Simulation summary

LDA run on Sn5GeSi4 (space group Imm2) finished: E_f = 0.11 eV per atom
PBE run on RuNbO4 (space group Cmmm) finished: E_f = -1.84 eV per atom
rev-vdW-DF2 run on GeSb2S4 (space group R-3m) finished: E_f = -0.15 eV per atom
PBEsol run on Co3Pd (space group Pmmm) finished: E_f = 0.06 eV per atom
LDA run on SnGeSeTe (space group R3m) finished: E_f = -0.22 eV per atom
PBE+U run on Na8Ag6Fe2O9 (space group P-3) finished: E_f = -1.04 eV per atom
PET-OMat-S (machine-learned potential) run on Hg3SnS2Te2 (space group P4/mmm) finished: E_f = -0.05 eV per atom
LDA run on Sn4SSeTe2 (space group C2/m) finished: E_f = -0.32 eV per atom
PBE run on MoCoP2 (space group P-3m1) finished: E_f = -0.60 eV per atom
r2SCAN+D3(BJ)+SOC run on Cs2PtH3F3 (space group Fmm2) (remark: doubtful: it includes the strain energy of another functional's geometry) finished: E_f = -1.48 eV per atom
r2SCAN run on TaNb3P4 (space group P3m1) (remark: doubtful: it includes the strain energy of another functional's geometry) finished: E_f = -0.25 eV per atom
MACE-MPA-0 (machine-learned potential) run on Sn3Ge6Si (space group R3m) finished: E_f = 0.06 eV per atom